Computed values

PBEsol predicts that substitutional C on the N site (C$_{N}$) (next to 1 Ge and 3 Si) in GeSi$_{2}$N$_{4}$ in Imma, no. 74 (site fraction 1/16) (remark: doubtful) has a net spin moment of the cell of 0.457 μB and a largest spin moment on one atom of 0.073 μB.

PBEsol predicts that P substituting for O (site 1 of 3) in GeSi3O8 in Cmmm (1 in 16) has a net spin moment of the cell of 1 μB and a largest spin moment on one atom of 0.335 μB.

PBEsol+D3(BJ) gives substitutional Sb on the Se site (Sb$_{Se}$) (site 3 of 3) in Cd$_{2}$SeTe in Cm, no. 8 (16.7% Sb substitution) (remark: doubtful) a net spin moment of the cell of 0.001 μB and a largest spin moment on one atom of 0.000 μB.

RPBE gives C substituting for N (next to 6 Sc) in YSc4N5 in C2/m (1 in 15) (remark: doubtful) a net spin moment of the cell of 0.002 μB and a largest spin moment on one atom of 0.001 μB.

PBE+D3(BJ) predicts that a neutral S antisite on the Ga site (S$_{Ga}$) (next to 1 Ga and 3 Se) in InGa$_{3}$Se$_{3}$S in P3m1, no. 156 (32 atoms per supercell) has a net spin moment of the cell of 1 μB and a largest spin moment on one atom of 0.261 μB.

PBEsol predicts that a neutral N-site vacancy (V$_{N}$) in sinoite (Si$_{2}$N$_{2}$O) (40 atoms per supercell) has a net spin moment of the cell of 1 μB and a largest spin moment on one atom of 0.399 μB.

r2SCAN predicts that substitutional W on the Nb site (W$_{Nb}$) in rhombohedral KNbO$_{3}$ in R3m, no. 160 (25% W substitution) (remark: doubtful: the moment doesn't fit the electron count, so bands are partly filled on this k-mesh) has a net spin moment of the cell of 0.625 μB and a largest spin moment on one atom of 0.219 μB.

PBEsol predicts that substitutional Te on the Cl site (Te$_{Cl}$) in H$_{4}$CoO$_{2}$Cl$_{2}$ in C2/m, no. 12 (12.5% Te substitution) (remark: doubtful: the cell isn't fully relaxed) has a net spin moment of the cell of 9 μB and a largest spin moment on one atom of 2.493 μB.

PBEsol predicts that a neutral Mg-site vacancy (V$_{Mg}$) in MgZn$_{2}$S$_{2}$Se in P3m1, no. 156 (24 atoms per supercell) (remark: doubtful: the moment doesn't fit the electron count, so bands are partly filled on this k-mesh) has a net spin moment of the cell of 1.239 μB and a largest spin moment on one atom of 0.155 μB.

LDA predicts that a neutral O-site vacancy (V$_{O}$) (site 4 of 6) in Ba$_{2}$SrTi$_{3}$O$_{9}$ in P4mm, no. 99 (30 atoms per supercell) has a net spin moment of the cell of 0.002 μB and a largest spin moment on one atom of 0.001 μB.

PBEsol predicts that a neutral As-site vacancy (V$_{As}$) (site 3 of 6) in InGa$_{2}$Al$_{3}$As$_{6}$ in Pm, no. 6 (24 atoms per supercell) (remark: doubtful) has a net spin moment of the cell of 0.396 μB and a largest spin moment on one atom of 0.030 μB.

rSCAN gives substitutional Pb on the Al site (Pb$_{Al}$) in LiAlS$_{2}$ in R3m, no. 160 (site fraction 1/7) a net spin moment of the cell of 1 μB and a largest spin moment on one atom of 0.245 μB.

r2SCAN predicts that a neutral Zr-site vacancy (V$_{Zr}$) in Sr$_{2}$ZrTiO$_{6}$ in I4/m, no. 87 (40 atoms per supercell) has a net spin moment of the cell of 4 μB and a largest spin moment on one atom of 0.632 μB.

PBE predicts that a neutral Ga-site vacancy (V$_{Ga}$) in a sheet of GaTe (36 atoms per supercell) (remark: doubtful) has a net spin moment of the cell of 0.004 μB and a largest spin moment on one atom of 0.000 μB.

PBE gives a neutral Sb-site vacancy (V$_{Sb}$) (next to 1 Al and 3 Ga) in In$_{2}$GaAl$_{2}$Sb$_{5}$ in Cm, no. 8 (30 atoms per supercell) (remark: doubtful) a net spin moment of the cell of 0.103 μB and a largest spin moment on one atom of 0.010 μB.

revPBE+D3(BJ) gives Sn substituting for Al in Al4As3P in P-43m (1 in 16) (remark: doubtful) a net spin moment of the cell of 0.000 μB and a largest spin moment on one atom of 0.000 μB.